Computed values

According to HSE06, Zn3InAlO6 in R3m has a calculated energy gap of 3.1 eV.
According to r2SCAN, Sr$_{5}$P$_{8}$ in C2/m, No. 12 has a maximum directional lattice thermal conductivity at 300 K from the Boltzmann transport equation with r2SCAN of 2.86 W/m·K.
At the HSE06 level, SrMg$_{2}$P$_{2}$ in P$\bar{3}$m1, No. 164 shows a net magnetic moment μ of 0.0 μ_B/atom.
According to Boltzmann equation in r2SCAN, with As's mass set to 31, Be2Ge2AsP3 in C2 (temperature: 300, mass of: As, mass: 31.0) has a κ$_{l}$,avg (300 K, BTE, r2SCAN, mass of one element modified) of 56.77 W/m·K, a phonon thermal conductivity κ$_{ph}$ in the highest-κ direction at 300 K, from the Boltzmann equation with r2SCAN and a modified mass for one element of 59.55 W/m·K, a lattice thermal conductivity along the least conductive direction at 300 K (BTE, r2SCAN, one element's atomic mass modified) of 54.02 W/m·K, a lattice thermal conductivity anisotropy κ$_{max}$/κ$_{min}$ at 300 K with one element's mass changed (BTE, r2SCAN) of 1.10, a mean phonon thermal conductivity of the isotopically pure crystal at 300 K from the Boltzmann transport equation in r2SCAN, with the mass of one element altered of 68.44 W/m·K and a mean relative phonon linewidth at 300 K (BTE, r2SCAN, one element's mass changed) of 0.22 %.
At the r2SCAN level, CuGa$_{2}$AsSe$_{2}$ in I$\bar{4}$m2, No. 119 shows a net magnetic moment μ of 0.0 μ_B/atom.
At the r2SCAN level, Li$_{3}$ZnAl$_{2}$ in I4$_{1}$/amd, No. 141 shows a density ρ of 2.57 g/cc, an E$_{compound}$ − E$_{competing}$ phases of -4 meV atom⁻¹, a cohesive energy per atom of 2.47 eV per atom and a Fermi-level density of states of 0.20 per eV per atom.
At the r2SCAN level, AuCdSn in F-43m shows a mean atomic volume of 23 A^3/atom.
At the PBEsol, with HSE06's band energies level, barium bromide iodide (BaIBr) in Pnma, No. 62 shows an ambipolar mobility μ$_{a}$ of 11.1 cm²/Vs.
At the r2SCAN level, Cr$_{3}$MnGa$_{2}$ in P4mm, No. 99 (non-spin-polarized) shows a density ρ of 8.06 g/cc, a cohesive energy per atom of 3.09 eV per atom and a Fermi-level density of states of 0.658 per eV per atom.
According to r2SCAN, Zr$_{5}$Ga$_{3}$ in P6$_{3}$/mcm, No. 193 has a formation energy per atom of -0.6 eV per atom.
According to r2SCAN+rVV10, ScIrSi in Pnma, No. 62 has a shear modulus of 100 GPa and an E of 254 GPa.
At the r2SCAN+rVV10 level, arsenopyrite-type FeAsTe shows a density ρ of 8.07 g/cc, an E$_{compound}$ − E$_{competing}$ phases of -18 meV atom⁻¹ and a cohesive energy per atom of 3.65 eV per atom. When it is measured, the density is 7.98 g/cm³ (arsenopyrite type, 298 K, X-ray density).
According to r2SCAN+D4, Sb3TeS2 in P-3m1 has a net magnetic moment μ of 0.0 μ_B/atom.
At the r2SCAN level, the SrPtCd (112) surface in Pnma, No. 62 shows a vacuum work function of 3.3 eV.
At the Boltzmann equation in PET-MAD, on a structure that the potential relaxed and DFT didn't level, wadeite-type Rb$_{2}$HfSi$_{3}$O$_{9}$ (temperature: 300) shows a MLIP-BTE ⟨κ$_{lat}$⟩ at 300 K of 0.96 W/m·K, a largest eigenvalue of the κ$_{l}$ tensor at 300 K (MLIP + BTE) of 1.07 W/m·K, a min. principal κ$_{L}$ (300 K, BTE, MLIP) of 0.91 W/m·K, a ratio of maximum to minimum directional lattice thermal conductivity at 300 K from the Boltzmann transport equation with a machine learning interatomic potential of 1.18, a directionally averaged lattice thermal conductivity κ$_{L}$ of the isotopically pure crystal at 300 K from the phonon BTE with an ML potential of 1.00 W/m·K and an avg. phonon linewidth/frequency (300 K, BTE, ML potential) of 5.09 %.
According to r2SCAN, YPdSi in Pmmn, No. 59 has a net magnetic moment μ of 0.0 μ_B/atom.
At the r2SCANh level, ordered Ba$_{0.25}$Sr$_{0.75}$TiO$_{3}$ in P4/mmm, No. 123 (remark: without LO-TO splitting) shows a highest Γ-point phonon frequency of 790 1/cm.
According to r2SCAN, Ti5Re4Al in R-3m has a formation energy per atom of -0.5 eV per atom.
At the Boltzmann equation in PET-MAD, on a structure that the potential relaxed and DFT didn't level, AgCdGaTe3 in C222 (temperature: 300) shows a MLIP-BTE ⟨κ$_{lat}$⟩ at 300 K of 2.24 W/m·K, a largest eigenvalue of the κ$_{l}$ tensor at 300 K (MLIP + BTE) of 2.31 W/m·K, a min. principal κ$_{L}$ (300 K, BTE, MLIP) of 2.16 W/m·K, a ratio of maximum to minimum directional lattice thermal conductivity at 300 K from the Boltzmann transport equation with a machine learning interatomic potential of 1.07, a directionally averaged lattice thermal conductivity κ$_{L}$ of the isotopically pure crystal at 300 K from the phonon BTE with an ML potential of 2.25 W/m·K and an avg. phonon linewidth/frequency (300 K, BTE, ML potential) of 2.62 %.
At the BSE on r2SCAN level, Cd$_{4}$BeS$_{5}$ in I$\bar{4}$, No. 82 shows a X-ray linear dichroism (XLD) at the beryllium K edge of 0.86 Mb and a BSE core-exciton binding energy of the first Be K-edge peak of -0.8 eV.
At the r2SCAN+rVV10 level, CuHg2AlTe4 in I-42m (temperature: 300, grain: 50) shows a maximum directional lattice thermal conductivity at 300 K from the Boltzmann transport equation with r2SCAN of 1.67 W/m·K, an average LTC at 300 K excluding isotope scattering, from r2SCAN Boltzmann transport calculations of 1.43 W/m·K, a four-phonon scattering fraction for heat-carrying modes at 300 K from the Boltzmann transport equation with r2SCAN of 28.8 %, a phonon mean-free-path at a normalised accumulated thermal conductivity of 0.5 at 300 K (Peierls–Boltzmann equation, r²SCAN) of 15.1 nm, a κ$_{L}$ along a at 300 K (BTE, r2SCAN) of 1.67 W/m·K and a lattice thermal conductivity along the b axis at 300 K (BTE, r2SCAN) of 1.67 W/m·K.
At the r2SCAN level, CaNdAl$_{3}$O$_{7}$ in Cmm2, No. 35 shows a density ρ of 4.07 g/cc and an E$_{compound}$ − E$_{competing}$ phases of 16 meV atom⁻¹. As measured, CaNdAl3O7 (melilite type, P-421m) has a density of 4.034 g/cm³.
At the r2SCAN, with independent particles level, CaNi$_{2}$Al in P6$_{3}$/mmc, No. 194 shows an extinction coefficient κ of the film at a wavelength of 193 nm of 1.12 and a film n at 193 nm of 1.36.
According to phonons alone in r2SCAN, at 300 K, Sc$_{4}$O$_{5}$ in I4/m, No. 87 has a 300 K mean free path of conduction electrons of 5.0 nm and an electron-phonon resistivity ρ$_{e}$-ph at T = 300 K of 30.07 μΩ-cm.